Computed values

DFT (r2SCAN) predicts that KBCF6 in P21/c has an average atomic basin volume of potassium from Bader analysis of 19.5 Å^3, an average atomic basin volume of boron from Bader analysis of 1.2 Å^3, an average atomic basin volume of carbon from Bader analysis of 5.0 Å^3 and an average atomic basin volume of fluorine from Bader analysis of 15.4 Å^3.
r²SCAN+rVV10 predicts that Tl4MgU3Te8 in R-3m has an average atomic basin volume of thallium from Bader analysis of 32.3 Å^3, an average atomic basin volume of magnesium from Bader analysis of 7.3 Å^3, an average atomic basin volume of uranium from Bader analysis of 23.9 Å^3 and an average atomic basin volume of tellurium from Bader analysis of 43.0 Å^3.
DFT (r2SCAN) predicts that LaNi2B2 in C2/c has an average atomic basin volume of lanthanum from Bader analysis of 19.8 Å^3, an average atomic basin volume of nickel from Bader analysis of 12.9 Å^3 and an average atomic basin volume of boron from Bader analysis of 10.0 Å^3.
DFT (r2SCAN) gives orthorhombic Sc₂HfIr intermetallic in Cmcm, #63 an average atomic basin volume of scandium from Bader analysis of 12.7 Å^3, an average atomic basin volume of hafnium from Bader analysis of 26.1 Å^3 and an average atomic basin volume of iridium from Bader analysis of 32.4 Å^3.
DFT (r2SCAN) predicts that ZnGa2TeS3 in P1 has an average atomic basin volume of zinc from Bader analysis of 14.3 Å^3, an average atomic basin volume of gallium from Bader analysis of 13.9 Å^3, an average atomic basin volume of tellurium from Bader analysis of 36.7 Å^3 and an average atomic basin volume of sulfur from Bader analysis of 28.4 Å^3.
DFT (r2SCAN) gives monoclinic SnSiF₆ in C2/c, #15 an average atomic basin volume of tin from Bader analysis of 20.0 Å^3, an average atomic basin volume of silicon from Bader analysis of 2.3 Å^3 and an average atomic basin volume of fluorine from Bader analysis of 13.3 Å^3.
r²SCAN+U predicts that tetragonal strontium copper ruthenium oxide Sr₄CuRu₃O₁₂ in I4/mmm, #139 has an average atomic basin volume of strontium from Bader analysis of 15.8 Å^3, an average atomic basin volume of copper from Bader analysis of 8.0 Å^3, an average atomic basin volume of ruthenium from Bader analysis of 9.7 Å^3 and an average atomic basin volume of oxygen from Bader analysis of 12.0 Å^3.
DFT (r2SCAN) predicts that orthorhombic magnesium gallium arsenide Mg₅Ga₂As₆ in Pbam, #55 has an average atomic basin volume of magnesium from Bader analysis of 6.5 Å^3, an average atomic basin volume of gallium from Bader analysis of 15.9 Å^3 and an average atomic basin volume of arsenic from Bader analysis of 33.6 Å^3.